Simulation summary

Crystal	Space group	Case	Theory	Remark	Result
gas-phase ion-pair dissociation e⁻ + MgHCl → MgH⁺ + Cl⁻ + e⁻	-	-	r²SCAN-D4//ωB97X-D3(BJ)	not checked against measurements	0 K thermochemical threshold energy 8.34 eV
the gas-phase dissociation TiPhCl3 → TiPhCl2 + Cl	-	-	PBE0-D3(BJ)//ωB97X-D3(BJ)	not checked against measurements	bond strength (BDE, 0 K) 4.12 eV
fcc Cu Σ11 (332)[1-10] symmetric tilt grain boundary containing Al solute	-	solute coverage of one atom per 1.20 nm²	DFT (PBEsol)	the same calculation in r2SCAN missed its lab check	segregation energy at the most stable site, relative to a substitutional site in bulk Cu (negative = favorable segregation) -0.16 eV
the reaction PH2* → PH* + H* on Al/Co-terminated CoAl(110)	-	-	rev-vdW-DF2	-	length of the breaking P-H bond in the transition state 1.79 Å; absolute value of the transition-state imaginary frequency, frozen slab 208 cm^-1; transition-state net Bader charge of the adsorbate -0.56 e; ZPE difference between transition state and initial state -0.11 eV
amorphous In-Ga oxide (In:Ga = 1:5)	-	O atom (bonded to 1 In and 2 Ga at 1.82 to 2.08 Å), defect-free, quenched sample 1	r²SCAN with semicore states	such values missed their lab check; a learned potential made the glass	¹⁷O C_Q 4.79 MHz
silicon (100) surface, initially bare with p(2×2) buckled dimers, with 1.7 × 10¹⁴ Br atoms/cm² adsorbed	-	1.18 nm^2 surface supercell	r²SCAN+rVV10	from a provisional projection	initial-state average ICOHP of the back bonds to Si left unbroken, for surface Si that gains 1 added Br neighbours -5.59 eV; back-bond strength as mean ICOHP after modification, intact Si–Si bonds of surface Si bonded to 1 added Br -5.26 eV
cubic diamond (carbon)	-	Cl_C, optimal growth conditions for doping, Cl at -1.2 eV and C at 0.12 eV on a chemical-potential scale where the pure elements are 0	r²SCAN with HSE06 band edges	the defect may not keep this charge in a larger cell; an unsure finite-size correction; not checked against measurements	charge-state -3 formation energy (EF at the VB maximum) 31.59 eV
gas-phase reaction GaCl2(NHEt) → GaCl2(NH2) + C2H4	-	-	r²SCAN-D4//PBE0-D3(BJ)	not checked against measurements	enthalpy of activation, ΔH‡, at T = 298 K for one step 274.0 kJ/mol
monoclinic hafnium dioxide	P21/c, no. 14	O_i-Si_Hf pair, charge +1, spin 1/2, about C1 symmetry, nucleus: Si with 6 O at 1.72 to 1.88 Å, part of the defect, 1.83 Å from the atom with the most spin	DD-PBE0 on HSE06 geometries	the isotropic part lacks core polarization	A_iso(²⁹Si) 16.5 MHz; A_dip(²⁹Si) (A∥ = A_iso + 2A_dip) -0.46 MHz
bare amorphous InGaZnO4	-	C atom (bonded to H, 2 C and Ru; one of 8 alike) of intact adsorbed Ru(EtCp)2, coverage 0.86 per nm²	HSE06 ΔSCF on r²SCAN+rVV10 geometries	not checked against measurements; one small patch, and a learned potential made the glass; a bond of the surface opens	core-level C 1s binding-energy shift (relative to C bonded to H, 2 C and Ru in gaseous Ru(EtCp)2, 1.43, 1.43 and 2.18 Å from its heavy neighbours) 1.36 eV
bare Mo(110)	-	C atom (in C4H10Ga; bonded to 3 H and C; C-C 1.53 Å) of reacted GaEt3 (split into C4H10Ga (on Mo) and C2H5 (on Mo)), coverage 0.89 per nm²	RPBE ΔSCF on r²SCAN+rVV10 geometries	not checked against measurements; other products may be lower; a charge-transfer final state, so the main line may lie higher	C 1s BE shift referenced to C with 3 H and one C as bonded neighbours in triethylgallium vapour, after addition of the adsorbate-free substrate's work function -1.09 eV
gas-phase dissociative ionization e⁻ + RuCpEt(CO) → RuEt(CO)⁺ (rearranged) + Cp + 2 e⁻	-	-	PBE0-D3(BJ)//ωB97X-D3(BJ)	not checked against measurements; a ground state's spin is unsure	0 K thermochemical threshold energy 11.04 eV
amorphous In-Ga-Zn oxide (In:Ga:Zn = 1:3:2)	-	Ga atom (neighbours O at 1.82, 1.83 and 1.86 Å; nearest metal Ga at 3.03 Å; 1.84 Å from the defect) with the most spin in its sphere at an O vacancy (charge +1; the missing O was bonded to 3 Ga; nearest metals Ga at 1.7 Å, Ga at 1.8 Å, Ga at 1.9 Å, Zn at 3.5 Å and Zn at 3.5 Å)	HSE06 on r²SCAN geometries	a learned potential made the glass; this form is never the stable one in HSE06	s contribution to the local spin moment in the PAW sphere 0.056 electrons; np↑ − np↓ within the atomic PAW sphere 0.091 electrons; local d spin magnetization in the PAW sphere 0.012 electrons
bare (001) surface of C54-TiSi2	-	surface Ti atom (bonded to 8 Si, and to Cl of the adsorbate; level with the adsorbate-free surface's top heavy atom) beside intact adsorbed SiMe3Cl, 0.64 nm⁻² coverage	r²SCAN+rVV10	the thin slab distorts; the surface is metastable, as it has a lower form; at best metastable, as a reacted form is lower	smallest bond length d(Ti–Si) 2.56 Å; max. Ti-Si bond distance 2.86 Å; d(Ti–Cl_ads) 2.66 Å
amorphous In-Ga-Zn-O (In:Ga:Zn = 1:3:6)	-	Zn atom (bonded to 4 O; 3.15 Å from the defect) at an O vacancy holding one H (charge -1; as H on metal; the missing O was bonded to 1 In and 2 Zn; nearest metals Zn at 1.8 Å, In at 2.1 Å, Zn at 2.8 Å, Zn at 2.8 Å and Zn at 3.0 Å)	HSE06 on r²SCAN geometries	such values missed their lab check; a learned potential made the glass; it may ionize in a larger cell; metals trap two of the electrons, and in HSE06 such forms are almost never as stable as charge +1	C_Q(⁶⁷Zn) 22.5 MHz
W(NtBu)2(NMe2)2 adsorbed on dried amorphous SiO2, with strained, exposed Si and 1.4 free OH per nm²	-	coverage 0.34 per nm², intact	ωB97M-V//r²SCAN+rVV10	the same calculation in r2SCAN+rVV10 missed its lab check; one small patch, and a learned potential made the glass; the surface is metastable, as it has a lower form	ΔE_ads (negative means binding) -3.43 eV
SiCl3CH3 on the Si-terminated (110) surface of Mo5Si3	-	-	rev-vdW-DF2	this method missed its lab check on binding energies	ΔG of adsorption at 200 °C and a pressure of 10 Pa, harmonic adsorbate model 0.79 eV; ΔG of adsorption at 300 °C and a pressure of 10 Pa, harmonic adsorbate model 1.03 eV; ΔG of adsorption at 400 °C and a pressure of 10 Pa, harmonic adsorbate model 1.26 eV
Ni_i in a-SiN:H ([H] = 20 at.%)	-	charge state +1, EF at midgap, averaged over the lowest-energy site of each cell	r²SCAN+rVV10 on r²SCAN geometries	not checked against measurements; the glass is a bond-switching model	heat of solution relative to bulk Ni 1.60 eV; solution energy (atomic Ni reference) -3.24 eV
amorphous In-Ga-Zn oxide (In:Ga:Zn = 1:1:4)	-	O atom (neighbours Zn at 1.89 Å (which has 4 O), Zn at 1.92 Å (4 O), Zn at 1.94 Å (4 O); 2.44 Å from the defect) at interstitial H (charge -1; as H on metal; nearest metals Zn at 1.7 Å, Zn at 1.8 Å, Zn at 2.4 Å, Zn at 2.6 Å and Zn at 2.6 Å)	HSE06 on r²SCAN geometries	such values missed their lab check; a learned potential made the glass; usually not the lowest form at this charge	¹⁷O C_Q 4.41 MHz; EFG asymmetry parameter η 0.34
Ni2NbAl	Fm-3m	r2SCAN structure	r²SCAN + Boltzmann transport with a constant mean free path	this method missed its lab check; the lattice has imaginary phonons at 295 K in one or more functionals	ordinary low-field Hall coefficient RH at 295 K (negative for electrons) 3.01 ×10⁻¹⁰ m³/C
tetragonal Hf0.5Zr0.5O2 in P42/nmc with Si at 3.12% of the cation sites and uncompensated O vacancies at 1.56% of the O sites	-	unstressed, disorder represented by a single Zr16Hf15SiO63 quasirandom cell	DFT (r2SCAN)	not checked against measurements	calculated bandgap (counting any defect levels) 1.55 eV
the gas-phase reaction HfH(OMe)3 → HfH(OMe)2 + OMe	-	-	ωB97M-V//PBE0-D3(BJ)	not checked against measurements	enthalpy of bond dissociation at 298 K 514.4 kJ/mol; reaction Gibbs free energy at 298 K and 1 bar 462 kJ/mol; reaction Gibbs free energy at 500 K and 1 bar 424 kJ/mol; reaction Gibbs free energy at 700 K and 1 bar 386 kJ/mol
wurtzite GaN with Be on 8.33% of the cation sites and Ge on 8.33% of the cation sites	-	stress-free, one quasi-random Ga40Be4Ge4N48 cell, single domain	DFT (LDA)	not checked against measurements	C11 369 GPa; C12 134 GPa; C13 97 GPa; C33 404 GPa; C44 98 GPa
amorphous In-Ga-Zn-O (In:Ga:Zn = 3:1:1)	-	O atom (bonded to 4 In; 2.49 Å from the defect) at an O vacancy (charge +2; the missing O was bonded to 4 In; nearest metals In at 2.3 Å, In at 2.4 Å, In at 2.5 Å, In at 2.6 Å and In at 3.6 Å)	LAK on r²SCAN geometries	such values missed their lab check; a learned potential made the glass	¹⁷O C_Q 1.31 MHz